Calculated properties

1. alpha-quartz silicon(IV) oxide, B_Si–C_O pair, charge +1, C1 symmetry: PBEsol at r2SCAN's lattice mean B–O distance (defect B to 2 O neighbours) 1.342 Å, length of the defect's C-O bond 1.279 Å
2. monoclinic hafnium(IV) oxide (P21/c), Fe_Hf defect, charge -1, spin 5/2, about C1 symmetry, nucleus: O with 1 Fe at 1.97 Å and 2 Hf at 2.05 to 2.11 Å, 1.97 Å from the atom with the most spin: HSE06 hybrid DFT ¹⁷O isotropic hyperfine coupling constant -13.5 MHz, b(¹⁷O) in A∥ = a + 2b -2.46 MHz, nuclear quadrupole coupling constant of ¹⁷O -2.18 MHz, electric field gradient asymmetry parameter 0.35, spin density integrated over the atom's Voronoi cell 0.138 electrons, s-projected spin magnetization within the atom's PAW sphere 0.008 electrons
3. freestanding (110)-oriented tetragonal ZrO2 (P42/nmc) thin film with a thickness of 6 cation layers, indexed on a 3.6 × 3.6 × 5.2 Å cell, 1×2 cell, bare, held to its symmetry: LDA on r2SCAN+rVV10 geometries (remark: not checked against measurements; keeps its phase only while its symmetry is held) surface energy (mean of both faces) 1.96 J/m^2, energy above the bulk monoclinic (P21/c) polymorph 594.9 meV per cation, abs. face-to-face vacuum-level offset 0.00 eV
4. (001)-oriented monoclinic HfO2 on amorphous SiO2, Hf atom (bonded to 5 O at 2.04 to 2.17 Å and 1 Si at 2.79 Å; 2.1 Å from the defect's centre; 1.2 Å into the monoclinic HfO2 from the interface) at an O vacancy (charge 0; 0.5 Å into the monoclinic HfO2 from the interface) in a stack: HSE06 ΔSCF (remark: atoms' shifts narrowly missed their lab check; one small model of the interface; the frozen core made Hf's shifts 21% too large in test molecules) Hf 4f XPS peak shift on the binding-energy scale, measured from the mean position inside the defect-free monoclinic-phase HfO2 0.10 eV
5. c-diindium trioxide, N_i defect, charge 0, spin 1/2, about C1 symmetry, nucleus: O with 1 N at 1.34 Å and 2 In at 2.07 to 2.34 Å, part of the defect, 1.34 Å from the atom with the most spin: HSE06 hybrid DFT local p-channel spin population (PAW-sphere projection) 0.292 electrons
6. amorphous In-Ga-Zn oxide (In:Ga:Zn = 2:1:3), In atom (bonded to 4 O and 1 H; to 5 O without the defect; 1.79 Å from the defect) at an O vacancy holding one H (charge -1; as H on metal; the missing O was bonded to 2 In and 2 Zn; nearest metals Zn at 1.9 Å, In at 1.9 Å, Zn at 2.3 Å, In at 2.6 Å and Zn at 3.7 Å): r2SCAN meta-GGA (remark: not checked against measurements; a learned potential made the glass; it may ionize in a larger cell; metals trap two of the electrons, and in HSE06 such forms are almost never as stable as charge +1; without the cell's charged background, about 0.2 eV higher per unit of positive charge; with the core hole its sign may differ) In 1s binding energy shift in the initial-state approximation, relative to the In mean in the pristine film 0.15 eV, ΔEB(In 1s, initial state) with respect to the same site in the defect-free cell 0.39 eV
7. β-Si3N4(0001) slab carrying 6.0 OH and 6.0 NH surface groups per nm², reaction O-H* + Hf(MeCp)2Me(OMe) → O-Hf(MeCp)2(OMe)* + CH4 (Hf(MeCp)2Me(OMe) = methoxo(methyl)bis(methylcyclopentadienyl)hafnium), 1.50 nm² cell: r2SCAN+rVV10 (remark: not checked against measurements; the slab has a lower form) reaction energy with the products still adsorbed, referenced to the separated reactants -2.54 eV, net reaction energy with reactants and products at infinite separation -2.36 eV, reaction energy from the separated reactants to the separated products, with the surface annealed -2.47 eV, energy required to desorb the gaseous product 0.18 eV
8. gas-phase reaction WCp2H2 + H2O → WCpH2(OH) + CpH: r2SCAN-D4//PBE0-D3(BJ) (remark: not checked against measurements) enthalpy change of the reaction at 298 K 134.0 kJ mol⁻¹
9. the reaction Sc(Me-amd)Cp2(g) + Al(N(CH3)2)3(g) → ScAl(s) + 3 CH3NCH2(g) + 6 C2H2(g) + 2 HCN(g) + 4 H2(g), Me-amd: N,N'-dimethylacetamidinate: ωB97M(2) with measured sublimation enthalpies and rev-vdW-DF2's formation energy of the solid (remark: the same calculation in ωB97M-V missed its lab check) reaction enthalpy at 298 K 22.14 eV
10. gaseous RuCp(SiH3)(CO)2, name: dicarbonyl(cyclopentadienyl)(silyl)ruthenium: ωB97X-D3(BJ) Hirshfeld atomic charge of Ru 0.25 e, Cp ligand charge (Hirshfeld) 0.03 e, net charge on the silyl ligand from Hirshfeld analysis -0.17 e, Hirshfeld charge q(CO) of each carbonyl ligand -0.06 e
11. titanium trialuminide (Al3Ti) (I4/mmm), randomly placed Al vacancies, D022 structure, 3.1 per 100 lattice sites, or 4% of the Al sites: DFT (PBEsol) crystal density 3.36 g/cm3, volume change relative to the perfect crystal with the same number of lattice sites (uncertainty at least 0.5 percentage points) -0.6 %
12. Si substituting for Mo at the coincidence interface of tetragonal MoSi2(110) with bcc Ta(110), one antisite atom per 1.06 nm², matched at 3:7 surface cells, rotated by 24.7°, Ta strained by 1.4% and -3.1%: r2SCAN meta-GGA (remark: not checked against measurements; an idealized interface, with no sites tried inside the Ta; the conductor would break within itself first) surface segregation energy E_seg^surf relative to the antisite in bulk MoSi2, antisite on the MoSi2 fracture surface (negative if bound) -4.88 eV
13. the gas-phase dissociative ionization e⁻ + CCl2BrI → CCl2I⁺ + Br + 2 e⁻: PBE0-D3(BJ)//ωB97X-D3(BJ) minimum energy thermochemically required for the reaction at 0 K 9.95 eV
14. the gas-phase reaction [Sb(OMe)3]2 → 2 Sb(OMe)3: ωB97M(2)//PBE0-D3(BJ) (remark: not checked against measurements) Δ_dissH(298 K) 60.6 kJ mol⁻¹
15. bare rutile TiO2(110), reaction Ti(CH3COO)2* + CH3COOH(g) → Ti(CH3COO)3* + H* (on O) at a top Ti atom (originally bonded to 5 O), 1.15 nm² cell: ωB97M-V//r2SCAN+rVV10 (remark: not checked against measurements; a state may be metastable; sensitive to the slab's thickness) ΔE_rxn for the ligand-uptake step -0.64 eV
16. zincblende indium monophosphide (F-43m), As_P defect, neutral: r2SCAN meta-GGA on-site IFC of As (isotropic) 10.3 eV/Å²
17. S at the Σ9 (111)/(-1-15)[1-10] asymmetric tilt grain boundary in fcc Cu, substituting for Cu, 1.0 solute atoms per nm²: r2SCAN + Landauer transport (remark: this method missed its lab check on pure metals' clean boundaries; a lower structure may exist; may not be converged) solute contribution to the specific grain boundary resistance 0.13 fΩ m², area-specific resistance 0.273 fΩ m², mean electron reflectance with the (111) grain as the incident side 23.0 %, mean electron reflectance with the (-1-15) grain as the incident side 23.9 %, specific Landauer conductance (per unit area) 0.8596 ×10¹⁵ S/m²
18. gas-phase dissociation SiCl3(dmp)⁻ → SiCl3⁻ + dmp, dmp: 3-dimethylaminopropyl: ωB97M-V//ωB97X-D3(BJ) (remark: not checked against measurements) energy of dissociation at 0 K 1.29 eV
19. zirconium disilicide (ZrSi2) (Cmcm), (131) surface plane, outer planes as cut: Si/Zr/Si2/ZrSi at depths of 0.0/0.1/0.2/0.4 Å, axes: 3.7 × 14.8 × 3.7 Å: RPBE//rev-vdW-DF2 (remark: not checked against measurements) workfunction 4.14 eV; vs experiment: ZrSi2 (Cmcm): work function 3.95 eV
20. an As dangling bond (backed by one As, one Ga and one In) near the interface of Al2O3 on As-terminated In0.5Ga0.5As(001), 1.4 Å into the In0.5Ga0.5As from interface 2, the lower As-terminated (001) face of In0.5Ga0.5As against Al2O3, total charge 0, reaction: among the atoms of As• + HF, a step that breaks As-H and forms As-H: RPBE (remark: one path at one site in one model; not checked against measurements) energy of the reaction-path starting point relative to the neutral dangling bond and HF at infinite separation -0.65 eV, ΔE(∞), reactants and products each at infinite separation 2.25 eV
21. the gas-phase dissociative electron attachment e⁻ + HfCp2(OH)2 → HfCp2(OH) + OH⁻: r2SCAN-D4//ωB97X-D3(BJ) (remark: not checked against measurements) minimum energy thermochemically required for the reaction at 0 K 3.12 eV
22. aqueous cleavage of the Si-O bond of Si(CH3)2(CH2OC(O)(C(CH3)(=CH2)))-OCH2CH3 by acid hydrolysis with H3O⁺, 3 further explicit waters, etchant at 1 mol/L, associative path: ωB97M-V/SMD//B3LYP-D4 (remark: this method missed its lab check) gas-phase electronic contribution to the activation free energy at 25 °C -65.3 kJ mol⁻¹, implicit solvation contribution to the free energy barrier at 25 °C 68.5 kJ mol⁻¹, ZPE correction to the activation free energy at 25 °C 4.1 kJ mol⁻¹, thermal enthalpy term ΔH‡_therm of the Gibbs energy of activation at 25 °C -0.8 kJ mol⁻¹, contribution of the entropy of activation to ΔG‡ at 25 °C (−TΔS‡) 57.8 kJ mol⁻¹
23. Si0.5Ge0.5(100)-(2×1) with its dimer atoms each bearing one F, etch step F(g) → F (on the site's own Si), with the surface's Si-Si parted (the first reaction of F• near the Si-Ge back bond of (*Ge)(*Si)SiF2; once the site has reacted with 1 F2), at a site where one Si atom starts bonded to F at 1.59, F at 1.59, Si at 2.34, Ge at 2.38 Å, 1.22 nm² cell: r2SCAN+rVV10 (remark: this method missed its lab check on barriers; another bond may react more easily; no saddle was found; one random arrangement of the alloy; semilocal DFT tends to lower or remove radicals' barriers) energy barrier from the start of the reaction path 0.00 eV
24. TiO2/HfO2 superlattice (rutile phase, (100) stacking), 1 and 1 cation planes in turn, stress-free, space group Cmm2, the ideal rutile cell's axes: DFT-LDA (remark: the same calculation in r2SCAN+rVV10 missed its lab check; the cell is polar, so this may be a frozen ferroelectric's response; undoped rutile TiO2 comes out much too soft) soft-mode frequency (E ∥ a) 186 cm^-1, frequency of the soft mode polarized along b 186 cm^-1, frequency of the soft mode polarized along c 292 cm^-1, soft-mode fraction of the ionic dielectric tensor component ε_ion,aa 0.40, soft-mode dielectric strength normalised to the sum over all polar phonons (E ∥ b) 0.40, soft-mode share of the c-axis lattice permittivity 0.95
25. pristine C54-TiSi2(001), reaction [C6H6N]* + Ru(tmm)(CO)3 → [C6H6N]Ru(tmm)(CO)2* + CO (Ru(tmm)(CO)3 = tricarbonyl(trimethylenemethane)ruthenium) at a full inhibitor layer of aniline (bound by aniline → C6H6N* + H*; 4.5 per nm²), 1.57 nm² cell: rev-vdW-DF2//r2SCAN+rVV10 (remark: not checked against measurements; from a constrained structure, not a true saddle; the slab has a lower form) apparent activation energy relative to the separated reactants 6.05 eV, activation energy from the adsorbed state 6.39 eV
26. the gas-phase dissociative electron attachment e⁻ + SnMe(CF3) → SnMe⁻ + CF3: CCSD(T)//ωB97X-D3(BJ) (remark: not checked against measurements) minimum energy thermochemically required for the reaction at 0 K 1.58 eV
27. gaseous NbO2, name: niobium dioxide: ωB97M-V without VV10//ωB97X-D3(BJ) (remark: not checked against measurements) electronic contribution to the mean static polarizability 13.2 Å^3
28. ordered Hf0.5Zr0.5O2 (P21), S_O defect, an ordered alloy, on the 2a site with 2 Zr + 1 Hf + 1 O neighbours at a mean 2.21 Å: r2SCAN with HSE06 band edges (remark: the host's gap may be too narrow) (+2/0) level relative to the valence band maximum 1.84 eV, (+2/0) level's depth below the conduction band minimum 3.87 eV
29. bare CoSi2(111), ending in a Si-Co-Si trilayer, surface Si atom (bonded to 3 Co and 2 Si, and to C of the adsorbate; level with the adsorbate-free surface's top heavy atom; one of 2 alike) beside reacted hexafluorobutadiene (split into C4F5 (on Co and Si) and F (on Si)), coverage 0.91 per nm²: PBEsol ΔSCF on r2SCAN+rVV10 geometries (remark: its lab check passed, but had no case like this; other products may be lower) Fermi-referenced Si 2p3/2 XPS binding energy calibrated to a single measured peak 99.19 eV, Si 2p3/2 relative binding energy (substrate line set to zero) -0.39 eV
30. ScPd (Pm-3m): r2SCAN + Boltzmann transport with electron-phonon scattering (remark: this method missed its lab check on Hall coefficients for a constant mean free path) low-field ordinary Hall constant at 295 K (positive if hole-like) -0.225 ×10⁻¹⁰ m³/C, lattice-scattering-limited Hall mobility at 295 K 2.2 cm² V⁻¹ s⁻¹
31. adsorbate-free TiN(100) versus a-Si3N4 with coverages of 4.3 NH2 nm⁻² and 4.3 NH nm⁻², initial uptake of (2,4-dimethylpentadienyl)(ethylcyclopentadienyl)ruthenium after the inhibitor ethanol (100 Pa; a full layer wherever it stays), precursor at 10 Pa: transition-state theory on r2SCAN+rVV10 (no better than guessing on published processes) (remark: this method missed its lab check on sticking probabilities; first steps on ideal surfaces, not a film's selectivity; one patch of a glass that a learned potential made; the slab has a lower form; this approach missed its lab check on selectivity; uptake on Si3N4 is rough; uptake on TiN(100) is rough) decimal log of the ratio of uptake rates on TiN(100) and on Si3N4 at 250 °C -45.8, decimal log of the ratio of uptake rates on TiN(100) and on Si3N4 at 350 °C -39.4
32. amorphous In-Ga-Zn oxide (In:Ga:Zn = 1:1:2), Ga atom (bonded to 5 O at 1.88 to 2.15 Å), defect-free, quenched sample 3: LAK on r2SCAN geometries (remark: such values missed their lab check; a learned potential made the glass) ⁷¹Ga quadrupole coupling C_Q (eQV_zz/h) -27.0 MHz